Compound; Symmetry; Case; Theory; ΔEf [eV/atom]
NaMn2O3(OH); Cmc21; -; r2SCAN+U+rVV10; -1.84
ZnBe2MoN4; Pc; -; r²SCAN; -0.71
Fe11O16; P2/m; -; r2SCAN+U; -1.66
Nd2CrN3; Immm; -; r²SCAN; -1.29
RhZn2; Pnma; -; r²SCAN; -0.42
zinc disulfate; C2; -; GGA-PBE; -1.25
AsF5; P63/mmc; -; r²SCAN; -2.22
BaMgBi2; Imm2; -; r²SCAN; -0.81
Mn3CrS3Cl3; C2/m; -; GGA-PBE; -0.82
Mg2Co3Zn; P63/mmc; -; r²SCAN; -0.04
ZrCo4Pt; F-43m; -; r²SCAN; -0.32
HfCuSbO; P4/nmm; -; HSE; -1.41
gadolinium metaborate; P21; -; r²SCAN; -2.93
Mg7Ag; P4/mmm; -; r²SCAN; -0.04
Ra2AcBiO6; C2/m; -; r²SCAN; -2.51
NaTaN2; R-3m; no spin; r²SCAN; -1.12
Fe(OH)Cl2·H2O; P1; -; r2SCAN+rVV10; -1.16
CdNiVO4; Imma; -; r²SCAN; -1.81
Sr3MoO6; R-3; -; r²SCAN; -2.85
KAg2As; I41/amd; -; r²SCAN; -0.15
NiVO3; R-3; -; r2SCAN+rVV10; -2.10
Cs2CuMnCl6; C2/m; -; r²SCAN; -1.68
CuPdGaGeSe4; I-4; -; r2SCAN+rVV10; -0.30
La2IrSi; P-3m1; -; GGA-PBE; -0.66